Compound & Case & Method & Remark & Result \\
\hline
4-atom Sn cluster on the clean buckled-dimer Ge(100)-p(2×2) surface & unreacted with the surface & r2SCAN+rVV10 & this method missed its lab check; the flat form isn't level & energy of the heaped or upright form less the flat-lying form 1.21 eV \\
Pt diffusion along the Σ3 (111)[1-10] symmetric tilt grain boundary in fcc Cu & - & DFT-r2SCAN & this method missed its lab check & migration barrier of the pair of substitutional Pt and a vacancy on Cu sites (along [1-10]) 1.12 eV; migration barrier of the pair of substitutional Pt and a vacancy on Cu sites (along [11-2]) 1.12 eV \\